Simulation summary

With LDA, we obtain for rutile TiO2 with 2 Y for Ti and 1 O vacancy in 8 formula units (lowest arrangement found, (101) film clamped to the lattice of SnO2, space group P1, the ideal rutile cell's axes, single domain at 0 K and fixed strain) (remark: the same calculation in r2SCAN+rVV10 missed its lab check; undoped rutile TiO2 comes out much too soft) an average static dielectric constant of 33.0, an out-of-plane static dielectric constant of 35.5, a static dielectric constant along a of 29.9, a static permittivity ε_b of 29.9 and a zero-frequency relative permittivity for E ∥ c of 39.3.

With GGA-PBEsol, we obtain for the P21/c phase of Hf0.5Zr0.5O2 (epitaxially strained to the (111) plane of the polar phase at -2% biaxial strain, in its own lowest-energy orientation, single Hf16Zr16O64 SQS) (remark: not checked against measurements; the monoclinic phase is strongly distorted) an ε_r^S (static, mean) of 21.7, a strain-clamped static permittivity along the film normal, long axis at ~55° and twofold axis at ~55° to the normal, normal within its acute angle of 20.9, a direction-averaged optical permittivity of 5.12, a minimum principal value of the static relative permittivity tensor at fixed strain of 16.3, a middle principal static relative permittivity at fixed strain of 21.3 and an ε_max^S (static, largest principal value) of 27.4.

Calculations on Ti-doped t-HfO2 (P42/nmc, 6.25% Ti on cation sites) (epitaxially strained to the (001) plane of the polar phase at -1% biaxial strain, in its own lowest-energy orientation, single Hf30Ti2O64 SQS) with LDA (remark: the same calculation in r2SCAN+rVV10 missed its lab check; the tetragonal cell is distorted, and is tetragonal only on average) yield an ε_r^S (static, mean) of 26.4, a static ε_zz at fixed strain, z along the film normal and the fourfold axis normal to z of 30.3, a minimum principal value of the static relative permittivity tensor at fixed strain of 19.9, a middle principal static relative permittivity at fixed strain of 27.2 and an ε_max^S (static, largest principal value) of 32.0.

With GGA-PBEsol, we obtain for the noncentrosymmetric orthorhombic Pca2₁ polymorph of HfO2 ((011) film, ε_xx = ε_yy = +1%) (remark: not checked against measurements) an ε_r^S (static, mean) of 23.2, an ε_⊥ (static, normal to the film plane, fixed strain) of 24.0, a direction-averaged optical permittivity of 5.13, an ε_11^S (static, a = long axis) of 20.7, a b-axis static k value at fixed strain of 25.6 and an ε_c at fixed strain (static, polar axis) of 23.4.

With GGA-PBEsol, we obtain for a superlattice built from repeated rutile TiO2/GeO2 (001) bilayers (3 and 1 cation planes in turn, stress-free, space group Amm2, the ideal rutile cell's axes a ≤ b, single domain at 0 K and fixed strain) (remark: the same calculation in r2SCAN+rVV10 missed its lab check; the cell is polar, so this may be a frozen ferroelectric's response; undoped rutile TiO2 comes out much too soft) an average static dielectric constant of 81.1, an out-of-plane static dielectric constant of 135, a static dielectric constant along a of 54.3, a static permittivity ε_b of 54.3 and a zero-frequency relative permittivity for E ∥ c of 135.

With GGA-PBEsol, we obtain for polar orthorhombic (Pca21) HfO2 with Ca on 3.12% of the cation sites and compensating vacancies on 1.56% of the O sites ((001) film at 0% biaxial strain, one quasi-random Hf31CaO63 cell) (remark: not checked against measurements) an ε_r^S (static, mean) of 22.2, an ε_⊥ (static, normal to the film plane, fixed strain) of 22.7, a direction-averaged optical permittivity of 5.07, an ε_11^S (static, a = long axis) of 19.9, a b-axis static k value at fixed strain of 23.9 and an ε_c at fixed strain (static, polar axis) of 22.7.

With r2SCAN+rVV10 with PBEsol's Born charges and ε∞, we obtain for Hf-doped BaTiO3 perovskite (6 Hf replacing Ti per 8 f.u.) (single SQS cell clamped at its stress-free shape and volume, P4mm space group, pseudocubic setting with a ≤ b ≤ c, one domain, T = 0 K) (remark: this method missed its lab check; the cell is polar, so this may be a frozen ferroelectric's response) an average static dielectric constant of 51.9, a static dielectric constant along a of 62.7, a static permittivity ε_b of 62.7 and a zero-frequency relative permittivity for E ∥ c of 30.3.

Calculations on lutetium and niobium co-doped tetragonal-phase HfO2 (P42/nmc), at 3.12% and 3.12% of cation sites, respectively (unstressed, disorder represented by a single Hf30LuNbO64 quasirandom cell) with GGA-PBEsol (remark: the same calculation in r2SCAN+rVV10 missed its lab check) yield an ε_r^S (static, mean) of 79.9, a minimum principal value of the static relative permittivity tensor at fixed strain of 18.8, a middle principal static relative permittivity at fixed strain of 105.4 and an ε_max^S (static, largest principal value) of 115.5.

With r²SCAN, we obtain for silicon-doped HfO2, monoclinic P21/c polymorph, 12.5% cation-site doping (unstressed, disorder represented by a single Hf28Si4O64 quasirandom cell) (remark: the monoclinic phase is strongly distorted) an ε_r^S (static, mean) of 19.9, a minimum principal value of the static relative permittivity tensor at fixed strain of 15.3, a middle principal static relative permittivity at fixed strain of 20.2 and an ε_max^S (static, largest principal value) of 24.1.

Calculations on Hf0.5Zr0.5O2 (polar orthorhombic Pca2₁) doped with Sc on 12.5% of the cation sublattice and charge-balanced by vacancies on 3.12% of O sites ((001) growth plane, +2% biaxial strain, disorder represented by a single quasi-random Hf14Zr14Sc4O62 supercell) with LDA (remark: not checked against measurements) yield an ε_r^S (static, mean) of 27.9, an ε_⊥ (static, normal to the film plane, fixed strain) of 34.4, a direction-averaged optical permittivity of 5.22, an ε_11^S (static, a = long axis) of 21.3, a b-axis static k value at fixed strain of 27.9 and an ε_c at fixed strain (static, polar axis) of 34.4.

With LDA, we obtain for the P21/c monoclinic phase of ZrO2 with N dopants at 3.12% of anion sites and charge-neutralizing O vacancies at 1.56% of sites (in-plane lattice fixed to that of the (111)-oriented polar phase under +2% biaxial strain, own lowest-energy orientation, Zr32O61N2 supercell) (remark: not checked against measurements) an ε_r^S (static, mean) of 20.7, an out-of-plane static permittivity at fixed strain, long axis about 55° and twofold axis about 55° from the film normal, with the normal inside the obtuse monoclinic angle of 21.0, a direction-averaged optical permittivity of 5.55, a minimum principal value of the static relative permittivity tensor at fixed strain of 18.0, a middle principal static relative permittivity at fixed strain of 21.7 and an ε_max^S (static, largest principal value) of 22.5.

Calculations on Sn-doped CaTiO3 perovskite (6 Sn replacing Ti per 8 f.u.) (single-domain crystal at 0 K modeled by one zero-stress SQS, strain held fixed, space group P21, pseudocubic lattice constants a ≤ b ≤ c) with LDA (remark: the same calculation in r2SCAN+rVV10 missed its lab check; r2SCAN+rVV10 overestimates undoped CaTiO3's permittivity) yield an average static dielectric constant of 24.1, a static dielectric constant along a of 33.0, a static permittivity ε_b of 19.4 and a zero-frequency relative permittivity for E ∥ c of 19.9.

With r²SCAN, we obtain for polar orthorhombic HfO2 (space group Pca2_1) with 3.12% of the cations replaced by In and 3.12% by Nb (unstressed, disorder represented by a single Hf30InNbO64 quasirandom cell) an ε_r^S (static, mean) of 22.2, an ε_11^S (static, a = long axis) of 19.6, a b-axis static k value at fixed strain of 24.2 and an ε_c at fixed strain (static, polar axis) of 22.6.

Calculations on monoclinic (P21/c) Hf0.5Zr0.5O2 with S on 3.12% of the anion sites (unstressed, disorder represented by a single Hf16Zr16O62S2 quasirandom cell) with LDA yield an ε_r^S (static, mean) of 19.6, a minimum principal value of the static relative permittivity tensor at fixed strain of 16.0, a middle principal static relative permittivity at fixed strain of 20.3 and an ε_max^S (static, largest principal value) of 22.5.

With GGA-PBEsol, we obtain for polar orthorhombic (space group No. 29) ZrO2 co-substituted with Al (12.5% of cation sites) and Si (6.25% of cation sites) plus compensating O-site vacancies (3.12% of O sites) (unstressed, disorder represented by a single Zr26Al4Si2O62 quasirandom cell) (remark: the polar phase is strongly distorted; linear only in small fields) an ε_r^S (static, mean) of 29.0, an ε_11^S (static, a = long axis) of 21.8, a b-axis static k value at fixed strain of 29.3 and an ε_c at fixed strain (static, polar axis) of 35.8.

Calculations on polar orthorhombic (space group No. 29) HfO2 co-substituted with Al (12.5% of cation sites) and Ge (6.25% of cation sites) plus compensating O-site vacancies (3.12% of O sites) (unstressed, disorder represented by a single Hf26Al4Ge2O62 quasirandom cell) with r²SCAN (remark: the polar phase is strongly distorted) yield an ε_r^S (static, mean) of 23.3, an ε_11^S (static, a = long axis) of 20.1, a b-axis static k value at fixed strain of 25.1 and an ε_c at fixed strain (static, polar axis) of 24.7.

Calculations on tetragonal Hf0.5Zr0.5O2 in P42/nmc with P at 12.5% of the cation sites and cation vacancies at 3.12% of the cation sites for charge neutrality (unstressed, disorder represented by a single Zr14Hf13P4O64 quasirandom cell) with LDA (remark: the same calculation in r2SCAN+rVV10 missed its lab check; the tetragonal cell is distorted, and is tetragonal only on average) yield an ε_r^S (static, mean) of 29.7, a minimum principal value of the static relative permittivity tensor at fixed strain of 20.7, a middle principal static relative permittivity at fixed strain of 28.6 and an ε_max^S (static, largest principal value) of 40.0.

With LDA, we obtain for a (001)-oriented SrTiO3/BaTiO3 perovskite superlattice (2 and 2 cation planes in turn, stress-free, space group Cm, pseudocubic axes a ≤ b, single domain at 0 K and fixed strain) (remark: the same calculation in r2SCAN+rVV10 missed its lab check; functionals disagree over twofold along one direction; the cell is polar, so this may be a frozen ferroelectric's response; its symmetry isn't settled; omits the quantum motion that keeps real SrTiO3 non-polar) an average static dielectric constant of 203, an out-of-plane static dielectric constant of 174, a static dielectric constant along a of 218, a static permittivity ε_b of 218 and a zero-frequency relative permittivity for E ∥ c of 173.

Calculations on anatase-type TiO2 ((001) film clamped to the lattice of SrRuO3, space group P41212, the ideal anatase cell's axes a ≤ b, single domain at 0 K and fixed strain) with GGA-PBEsol (remark: the same calculation in r2SCAN+rVV10 missed its lab check) yield an average static dielectric constant of 73.6, an out-of-plane static dielectric constant of 68.5, a static dielectric constant along a of 76.1, a static permittivity ε_b of 76.1 and a zero-frequency relative permittivity for E ∥ c of 68.5.

Calculations on Ba-doped, O-deficient tetragonal ZrO2 (P42/nmc) with Ba on 3.12% of cation sites and compensating vacancies on 1.56% of O sites (unstressed, disorder represented by a single Zr31BaO63 quasirandom cell) with HSE (remark: the same calculation in r2SCAN+rVV10 missed its lab check; the tetragonal cell is distorted, and is tetragonal only on average; the cell is held, and may deform if free; linear only in small fields; functionals disagree widely) yield an ε_r^S (static, mean) of 34.3, a minimum principal value of the static relative permittivity tensor at fixed strain of 21.5, a middle principal static relative permittivity at fixed strain of 36.1 and an ε_max^S (static, largest principal value) of 45.4.

Calculations on perovskite SrTiO3 with 2 Sc substituting for Ti and 1 O vacancy per 8 formula units (stress-free P1 cell, most stable ordering found, pseudocubic frame with a ≤ b ≤ c, single-domain state at 0 K, strain held fixed) with r2SCAN+rVV10 with PBEsol's Born charges and ε∞ (remark: this method missed its lab check; a very soft mode makes the permittivity uncertain along one axis; the cell is polar, so this may be a frozen ferroelectric's response; omits the quantum motion that keeps real SrTiO3 non-polar) yield an average static dielectric constant of 141, a static dielectric constant along a of 141, a static permittivity ε_b of 186 and a zero-frequency relative permittivity for E ∥ c of 95.8.

With GGA-PBEsol, we obtain for rutile TiO2 with 1 Zn for Ti and 2 F for O in 8 formula units (lowest arrangement found, stress-free, space group C2/m, the ideal rutile cell's axes a ≤ b, single domain at 0 K and fixed strain) (remark: the same calculation in r2SCAN+rVV10 missed its lab check; undoped rutile TiO2 comes out much too soft) an average static dielectric constant of 162, a static dielectric constant along a of 182, a static permittivity ε_b of 182 and a zero-frequency relative permittivity for E ∥ c of 121.

Calculations on tetragonal (P42/nmc) HfO2 with Gd on 6.25% of the cation sites, Sc on 6.25% of the cation sites and compensating vacancies on 3.12% of the O sites (stress-free, one quasi-random Hf28Gd2Sc2O62 cell) with r2SCAN+rVV10 (remark: this method missed its lab check; the tetragonal cell is distorted, and is tetragonal only on average) yield an ε_r^S (static, mean) of 25.5, a minimum principal value of the static relative permittivity tensor at fixed strain of 21.6, a middle principal static relative permittivity at fixed strain of 25.7 and an ε_max^S (static, largest principal value) of 29.1.

With HSE, we obtain for polar orthorhombic Hf0.5Zr0.5O2 (space group Pca2_1) with 3.12% of the cations replaced by Y and 3.12% by Ta (unstressed, disorder represented by a single Hf15Zr15YTaO64 quasirandom cell) an ε_r^S (static, mean) of 23.0, an ε_11^S (static, a = long axis) of 19.9, a b-axis static k value at fixed strain of 25.0 and an ε_c at fixed strain (static, polar axis) of 24.1.

Calculations on HfO2 (polar orthorhombic Pca2₁) doped with Mg on 3.12% of the cation sublattice and charge-balanced by vacancies on 1.56% of O sites ((111) growth plane, +3% biaxial strain, disorder represented by a single quasi-random Hf31MgO63 supercell) with LDA (remark: not checked against measurements) yield an ε_r^S (static, mean) of 26.0, an ε_⊥ (static, normal to the film plane, fixed strain) of 25.4, a direction-averaged optical permittivity of 5.07, an ε_11^S (static, a = long axis) of 21.0, a b-axis static k value at fixed strain of 29.2 and an ε_c at fixed strain (static, polar axis) of 27.7.

With r²SCAN, we obtain for tetragonal Hf0.5Zr0.5O2 (P42/nmc) with cation sites 6.25% occupied by Ge and O sites 1.56% vacant, uncompensated (unstressed, disorder represented by a single Hf15Zr15Ge2O63 quasirandom cell) (remark: the same calculation in r2SCAN+rVV10 missed its lab check; the tetragonal cell is distorted, and is tetragonal only on average; functionals disagree widely) an ε_r^S (static, mean) of 52.5, a minimum principal value of the static relative permittivity tensor at fixed strain of 20.6, a middle principal static relative permittivity at fixed strain of 37.7 and an ε_max^S (static, largest principal value) of 99.3.

Calculations on polar orthorhombic (Pca21) HfO2 with La on 6.25% of the cation sites and compensating vacancies on 1.56% of the O sites ((111) film at +1% biaxial strain, one quasi-random Hf30La2O63 cell) with r²SCAN (remark: not checked against measurements) yield an ε_r^S (static, mean) of 24.2, an ε_⊥ (static, normal to the film plane, fixed strain) of 23.2, a direction-averaged optical permittivity of 4.67, an ε_11^S (static, a = long axis) of 21.0, a b-axis static k value at fixed strain of 25.5 and an ε_c at fixed strain (static, polar axis) of 26.0.

With LDA, we obtain for Mg-doped, O-deficient tetragonal ZrO2 (P42/nmc) with Mg on 6.25% of cation sites and compensating vacancies on 3.12% of O sites (unstressed, disorder represented by a single Zr30Mg2O62 quasirandom cell) (remark: the same calculation in r2SCAN+rVV10 missed its lab check) an ε_r^S (static, mean) of 36.2, a minimum principal value of the static relative permittivity tensor at fixed strain of 22.0, a middle principal static relative permittivity at fixed strain of 41.3 and an ε_max^S (static, largest principal value) of 45.4.

With LDA, we obtain for polar orthorhombic (Pca21) Hf0.5Zr0.5O2 with La on 6.25% of the cation sites, Ti on 3.12% of the cation sites and compensating vacancies on 1.56% of the O sites (stress-free, one quasi-random Zr15Hf14La2TiO63 cell) an ε_r^S (static, mean) of 24.9, an ε_11^S (static, a = long axis) of 21.8, a b-axis static k value at fixed strain of 26.4 and an ε_c at fixed strain (static, polar axis) of 26.7.

With GGA-PBEsol, we obtain for rutile TiO2 ((111) film strained 50% of the way to the lattice of RhO2, space group Imma, the ideal rutile cell's axes a ≤ b, single domain at 0 K and fixed strain) (remark: the same calculation in r2SCAN+rVV10 missed its lab check; undoped rutile TiO2 comes out much too soft) an average static dielectric constant of 298, an out-of-plane static dielectric constant of 388, a static dielectric constant along a of 176, a static permittivity ε_b of 176 and a zero-frequency relative permittivity for E ∥ c of 540.

With r2SCAN+rVV10 with PBEsol's Born charges and ε∞, we obtain for a (100) superlattice of rutile TiO2 and GeO2 (7 and 1 cation planes in turn, stress-free, space group P2/m, the ideal rutile cell's axes, single domain at 0 K and fixed strain) (remark: this method missed its lab check; undoped rutile TiO2 comes out much too soft) an average static dielectric constant of 161, an out-of-plane static dielectric constant of 83.2, a static dielectric constant along a of 83.3, a static permittivity ε_b of 116 and a zero-frequency relative permittivity for E ∥ c of 282.

With LDA, we obtain for a superlattice built from repeated rutile TiO2/GeO2 (100) bilayers (alternating 3 and 3 cation planes, relaxed to zero stress, space group P2/m, ideal rutile axes, single-domain response at constant strain and 0 K) (remark: the same calculation in r2SCAN+rVV10 missed its lab check; undoped rutile TiO2 comes out much too soft) an average static dielectric constant of 59.4, an out-of-plane static dielectric constant of 26.7, a static dielectric constant along a of 26.7, a static permittivity ε_b of 39.9 and a zero-frequency relative permittivity for E ∥ c of 112.